Computed values

[PBE0-D3(BJ)/SMD//B3LYP-D4 with no outer waters and a literature proton hydration energy] the aqueous half-reaction [CeF3(H2O)5]⁺ + e⁻ ⇌ [CeF3(H2O)3] + 2 H2O (remark: the same calculation in ωB97M-V/SMD missed its lab check; the method's mean absolute error on like measurements is 0.38 V): standard reduction potential vs SHE = 1.11 V
[ωB97M-V/C-PCM//B3LYP-D4 with no outer waters and a literature proton hydration energy] the aqueous half-reaction [MoF2(OH)2(H2O)2] + e⁻ ⇌ [MoF2(OH)2(H2O)2]⁻ (remark: the same calculation in ωB97M-V/SMD missed its lab check): standard reduction potential vs SHE = -0.76 V
[r2SCAN-D4/SMD//B3LYP-D4 with 12 explicit outer waters] aqueous half-reaction [CoCl(H2O)5]²⁺ + e⁻ ⇌ [CoCl(H2O)5]⁺ (remark: the method's mean absolute error on like measurements is 0.30 V): standard reduction potential vs SHE = 1.15 V
[ωB97M-V/C-PCM//B3LYP-D4 with no outer waters and a literature proton hydration energy] aqueous half-reaction [MoOF4(OH)]⁻ + e⁻ ⇌ [MoOF4(OH)]²⁻ (remark: the same calculation in ωB97M-V/SMD missed its lab check): standard reduction potential vs SHE = 0.42 V
[ωB97M-V/C-PCM//B3LYP-D4 with no outer waters and a literature proton hydration energy] aqueous half-reaction [RuO2F(OH)(H2O)] + H2O + 2 e⁻ ⇌ [RuF(OH)5]²⁻ (remark: the same calculation in ωB97M-V/SMD missed its lab check; a species may have a lower form): standard reduction potential vs SHE = 0.80 V
[ωB97M-V/SMD//B3LYP-D4 with 12 explicit outer waters] aqueous half-reaction [AuCl(H2O)3]²⁺ + 2 e⁻ ⇌ [AuCl(H2O)] + 2 H2O (remark: the method's mean absolute error on like measurements is 0.19 V): standard reduction potential vs SHE = 1.43 V
[PBE0-D3(BJ)/SMD//B3LYP-D4 with 12 explicit outer waters] aqueous half-reaction [Cu(C2H4N4)(H2O)5]²⁺ + e⁻ ⇌ [Cu(C2H4N4)(H2O)2]⁺ + 3 H2O, ligand, in any protonation state: 3-amino-1,2,4-triazole (remark: the method's mean absolute error on like measurements is 0.19 V; a structure keeps a stray imaginary mode): standard reduction potential vs SHE = 0.36 V
[r2SCAN-D4/SMD//B3LYP-D4 with no outer waters and a literature proton hydration energy] aqueous half-reaction [RuF(H2O)5]³⁺ + e⁻ ⇌ [RuF(H2O)5]²⁺ (remark: the same calculation in ωB97M-V/SMD missed its lab check; the method's mean absolute error on like measurements is 0.26 V): standard reduction potential vs SHE = 1.86 V
[PBE0-D3(BJ)/SMD//B3LYP-D4 with 12 explicit outer waters] the aqueous half-reaction [Fe(OH)3(H2O)3] + e⁻ ⇌ [Fe(OH)3(H2O)]⁻ + 2 H2O (remark: the method's mean absolute error on like measurements is 0.19 V): standard reduction potential vs SHE = 0.02 V
[r2SCAN-D4/SMD//B3LYP-D4 with 12 explicit outer waters] the aqueous half-reaction [Co(H2O2)(O2)(H2O)4]⁺ + e⁻ ⇌ [Co(HO2)2(H2O)3] + H2O, ligand, in any protonation state: peroxide (remark: the method's mean absolute error on like measurements is 0.30 V; a ligand is largely a radical, so the oxidation state is only formal): standard reduction potential vs SHE = 0.61 V
[DLPNO-CCSD(T)/CBS//B3LYP-D4 plus ωB97M-V/SMD solvation with no outer waters] aqueous half-reaction [Pd(OH)3(H2O)3]⁺ + 2 H⁺ + 2 e⁻ ⇌ [Pd(OH)(H2O)3]⁺ + 2 H2O (remark: the same calculation in ωB97M-V/SMD missed its lab check; the method's mean absolute error on like measurements is 0.29 V): standard reduction potential vs SHE = 1.61 V
[DLPNO-CCSD(T)/CBS//B3LYP-D4 plus ωB97M-V/SMD solvation with no outer waters] coupled transfer of 2 e⁻ and 2 H⁺ to the [SbCl(OH)5]⁻ anion in water to form [SbCl(OH)3]⁻ plus 2 H2O (remark: the same calculation in ωB97M-V/SMD missed its lab check; the method's mean absolute error on like measurements is 0.29 V): standard reduction potential vs SHE = 0.61 V
[ωB97M-V/SMD//B3LYP-D4 with 12 explicit outer waters plus a DLPNO-CCSD(T) correction found without them] aqueous half-reaction [PtCl3(OH)3]²⁻ + 2 H⁺ + 2 e⁻ ⇌ [PtCl3(OH)]²⁻ + 2 H2O (remark: the method's mean absolute error on like measurements is 0.09 V): standard reduction potential vs SHE = 1.04 V
[r2SCAN-D4/SMD//B3LYP-D4 with 12 explicit outer waters] aqueous half-reaction [Mn(NH3)3(H2O)3]³⁺ + e⁻ ⇌ [Mn(NH3)3(H2O)3]²⁺ (remark: the method's mean absolute error on like measurements is 0.30 V): standard reduction potential vs SHE = 0.69 V
[r2SCAN-D4/SMD//B3LYP-D4 with no outer waters and a literature proton hydration energy] the aqueous half-reaction [Mn(HO2)2(H2O2)(OH)(H2O)2] + e⁻ ⇌ [Mn(HO2)3(H2O)3]⁻, ligand, in any protonation state: peroxide (remark: the same calculation in ωB97M-V/SMD missed its lab check; the method's mean absolute error on like measurements is 0.26 V): standard reduction potential vs SHE = -0.78 V
[ωB97M-V/SMD//B3LYP-D4 with 12 explicit outer waters] aqueous half-reaction [MnCl4(H2O)2]⁻ + e⁻ ⇌ [MnCl4]²⁻ + 2 H2O (remark: the method's mean absolute error on like measurements is 0.19 V): standard reduction potential vs SHE = 1.40 V
[PBE0-D3(BJ)/SMD//B3LYP-D4 with no outer waters and a literature proton hydration energy] aqueous half-reaction [MoO(H2O)5]²⁺ + e⁻ ⇌ [Mo(OH)2(H2O)4]⁺ (remark: the same calculation in ωB97M-V/SMD missed its lab check; the method's mean absolute error on like measurements is 0.38 V): standard reduction potential vs SHE = -0.12 V
[r2SCAN-D4/SMD//B3LYP-D4 with no outer waters and a literature proton hydration energy] aqueous half-reaction [Ce(C2O4)(H2O)6]²⁺ + e⁻ ⇌ [Ce(C2O4)(H2O)6]⁺, ligand, in any protonation state: oxalate (remark: the same calculation in ωB97M-V/SMD missed its lab check; the method's mean absolute error on like measurements is 0.26 V; Ce's f orbital was held fixed, which can move it by several kJ/mol): standard reduction potential vs SHE = 0.96 V
[ωB97M-V/C-PCM//B3LYP-D4 with no outer waters] the aqueous half-reaction [Ce(OH)3(H2O)4]⁺ + H⁺ + e⁻ ⇌ [Ce(OH)2(H2O)5]⁺ (remark: the same calculation in ωB97M-V/SMD missed its lab check): standard reduction potential vs SHE = 1.16 V
[PBE0-D3(BJ)/SMD//B3LYP-D4 with 12 explicit outer waters] the aqueous half-reaction [VOCl(H2O)4]⁺ + H⁺ + e⁻ ⇌ [VCl(OH)(H2O)4]⁺ (remark: the method's mean absolute error on like measurements is 0.19 V): standard reduction potential vs SHE = 0.70 V
[PBE0-D3(BJ)/SMD//B3LYP-D4 with no outer waters and a literature proton hydration energy] aqueous half-reaction [Cu(NO3)2(H2O)4] + e⁻ ⇌ [Cu(NO3)2(H2O)2]⁻ + 2 H2O, ligand, in any protonation state: nitrate (remark: the same calculation in ωB97M-V/SMD missed its lab check; the method's mean absolute error on like measurements is 0.38 V): standard reduction potential vs SHE = 0.44 V
[r2SCAN-D4/SMD//B3LYP-D4 with no outer waters and a literature proton hydration energy] aqueous half-reaction [Cu(C2H4NO2)(H2O)4]⁺ + e⁻ ⇌ [Cu(C2H4NO2)(H2O)] + 3 H2O, ligand, in any protonation state: glycinate (remark: the same calculation in ωB97M-V/SMD missed its lab check; the method's mean absolute error on like measurements is 0.26 V): standard reduction potential vs SHE = -0.09 V
[PBE0-D3(BJ)/SMD//B3LYP-D4 with 12 explicit outer waters] aqueous half-reaction [VOCl2(H2O)3] + H⁺ + e⁻ ⇌ [VCl2(OH)(H2O)3] (remark: the method's mean absolute error on like measurements is 0.19 V): standard reduction potential vs SHE = 0.50 V
[ωB97M-V/C-PCM//B3LYP-D4 with no outer waters and a literature proton hydration energy] the aqueous half-reaction [Cu(C5H7O2)(H2O)4]⁺ + e⁻ ⇌ [Cu(C5H7O2)(H2O)] + 3 H2O, ligand, in any protonation state: acetylacetonate (remark: the same calculation in ωB97M-V/SMD missed its lab check): standard reduction potential vs SHE = 0.21 V
[r2SCAN-D4/SMD//B3LYP-D4 with 12 explicit outer waters] the aqueous half-reaction [RuF3(OH)(H2O)2] + H⁺ + e⁻ ⇌ [RuF3(H2O)3] (remark: the method's mean absolute error on like measurements is 0.30 V): standard reduction potential vs SHE = 0.43 V
[r2SCAN-D4/SMD//B3LYP-D4 with 12 explicit outer waters] aqueous half-reaction [MoO2(OH)(H2O)3]⁺ + e⁻ ⇌ [MoO(OH)3(H2O)] + H2O (remark: the method's mean absolute error on like measurements is 0.30 V): standard reduction potential vs SHE = -0.22 V
[PBE0-D3(BJ)/SMD//B3LYP-D4 with 12 explicit outer waters] the aqueous half-reaction [MoO3F(OH)(H2O)]²⁻ + e⁻ ⇌ [MoO2F(OH)3]³⁻ (remark: the method's mean absolute error on like measurements is 0.19 V): standard reduction potential vs SHE = -0.87 V
[ωB97M-V/C-PCM//B3LYP-D4 with no outer waters] aqueous half-reaction [CrO3Cl2]²⁻ + H2O + 3 H⁺ + 3 e⁻ ⇌ [CrCl2(OH)3(H2O)]²⁻ (remark: the same calculation in ωB97M-V/SMD missed its lab check): standard reduction potential vs SHE = 1.33 V
[ωB97M-V/C-PCM//B3LYP-D4 with no outer waters and a literature proton hydration energy] aqueous half-reaction [Co(C2H3N3)(H2O)5]³⁺ + e⁻ ⇌ [Co(C2H3N3)(H2O)5]²⁺, ligand, in any protonation state: 1,2,4-triazole (remark: the same calculation in ωB97M-V/SMD missed its lab check): standard reduction potential vs SHE = 3.02 V
[ωB97M-V/C-PCM//B3LYP-D4 with no outer waters and a literature proton hydration energy] aqueous half-reaction [WO3(OH)]⁻ + 2 H2O + e⁻ ⇌ [WO(OH)5]²⁻ (remark: the same calculation in ωB97M-V/SMD missed its lab check): standard reduction potential vs SHE = -1.69 V
[ωB97M-V/C-PCM//B3LYP-D4 with no outer waters] the aqueous half-reaction [MoOF3(HF)(H2O)] + H⁺ + e⁻ ⇌ [MoF4(H2O)2] (remark: the same calculation in ωB97M-V/SMD missed its lab check; a structure keeps a stray imaginary mode): standard reduction potential vs SHE = 0.35 V
[r2SCAN-D4/SMD//B3LYP-D4 with no outer waters and a literature proton hydration energy] the aqueous half-reaction [Cu(NO3)(H2O)5]⁺ + e⁻ ⇌ [Cu(NO3)(H2O)3] + 2 H2O, ligand, in any protonation state: nitrate (remark: the same calculation in ωB97M-V/SMD missed its lab check; the method's mean absolute error on like measurements is 0.26 V): standard reduction potential vs SHE = 0.22 V